Calculated properties

Task: estimate the DFT-r2SCAN result for the (001) surface of orthorhombic Ta3WB4 (Amm2, orthorhombic).
Answer: ΔE‡_diss(H2O*, r²SCAN) 0.80 eV, r2SCAN H2O(g) dissociative chemisorption barrier 0.07 eV, E_FS(H2O dissociation, adjacent fragments, r²SCAN) -0.94 eV, molecular H2O adsorption energy (DFT, r2SCAN) -0.73 eV and TS energy for H2O bond scission calculated with the r2SCAN meta-GGA 0.07 eV

Task: estimate the r2SCAN+rVV10 result for orthorhombic BaSrScAlPo5 (Cmc21, orthorhombic).
Answer: volume 35.5 A^3/atom